Simulation summary

Formula  System  Method  Remark  Result
α-cristobalite SiO2(101) with 4.9 single silanols per nm²  reaction Ge-O-H* + TiCl4 → Ge-O-TiCl3* + HCl (next cycle's ligand exchange; following O-H* + GeCl4 → O-GeCl3* + HCl and then O-GeCl3* + H2O → O-GeCl2(OH)* + HCl and then O-GeCl2(OH)* + H2O → O-GeCl(OH)2* + HCl and then O-GeCl(OH)2* + H2O → O-Ge(OH)3* + HCl; the grafted Ge is bonded to one O of the surface), 1.63 nm² cell  RPBE//r²SCAN+rVV10  r2SCAN+rVV10 missed its lab check on barriers  energy barrier relative to the adsorbed reactants 0.57 eV; ΔE<sub>TS</sub> (vs. separated reactants) 0.92 eV; backward activation energy from the adsorbed product complex 0.81 eV; effective barrier with desorption included (largest climb from any state to a later one along the reaction path) 0.92 eV
clean (001) surface of germanium with 2×1 periodicity  reaction SiF4(g) → SiF3* + F* (dissociative adsorption; the two halves go to the two atoms of one dimer) at whichever two nearby dimer atoms give the lowest path (bare Ge and bare Ge), 2.56 nm² cell  rev-vdW-DF2//r²SCAN+rVV10  r2SCAN+rVV10 missed its lab check on barriers  activation barrier relative to the adsorbed state 0.76 eV; energy of the transition state above the separated reactants 0.52 eV; reverse activation barrier E<sub>a</sub>(rev) 0.80 eV; overall energy barrier (largest rise from any state to a later one) 0.76 eV